Simulation summary

InScN<sub>2</sub> [R3m], +2.25% uniaxial strain along [11-20], other dimensions held by PBEsol -> mean NN distance 2.110 Å, min. Sc–1NN distance 2.083 Å, longest center-to-vertex distance in the Sc coordination polyhedron 2.125 Å